compound	space group	functional	result	experimental value
NaCoAs	P4/nmm	r2SCAN meta-GGA	ρ 4.98 g/cm3; cohesive energy (E$_{coh}$) 3.22 eV atom⁻¹; total DOS at the Fermi energy 0.644 per eV per atom	-
MgRuB2	Pnma	r2SCAN meta-GGA	ρ 5.61 g/cm3; energy above the lowest-energy combination of other phases 69 meV/atom; cohesive energy (E$_{coh}$) 5.33 eV atom⁻¹; total DOS at the Fermi energy 0.23 per eV per atom	-
YAlTe$_3$	R3m	optB86b-vdW	ρ 4.94 g/cm3; energy above the lowest-energy combination of other phases 42 meV/atom	-
matlockite-type BaBrF	P4/nmm	r2SCAN meta-GGA	ρ 5.13 g/cm3; energy above the lowest-energy combination of other phases -66 meV/atom; cohesive energy (E$_{coh}$) 4.86 eV atom⁻¹	density = 4.96 g/cm³ (291 K)
Mn$_2$Cu$_4$InAl	R$\bar{3}$m	r2SCAN meta-GGA	ρ 7.61 g/cm3; energy above the lowest-energy combination of other phases 31 meV/atom; cohesive energy (E$_{coh}$) 3.64 eV atom⁻¹; total DOS at the Fermi energy 0.34 per eV per atom	-
Zr$_4$CdC$_3$	R$\bar{3}$m	r2SCAN meta-GGA	ρ 6.79 g/cm3; energy above the lowest-energy combination of other phases -9 meV/atom; cohesive energy (E$_{coh}$) 6.68 eV atom⁻¹; total DOS at the Fermi energy 0.34 per eV per atom	-
WReB	Ima2	r2SCAN meta-GGA	ρ 17.77 g/cm3; cohesive energy (E$_{coh}$) 7.50 eV atom⁻¹; total DOS at the Fermi energy 0.48 per eV per atom	-
LiGeI$_3$	Cm	r2SCAN meta-GGA	ρ 4.49 g/cm3; energy above the lowest-energy combination of other phases 37 meV/atom; cohesive energy (E$_{coh}$) 2.55 eV atom⁻¹	-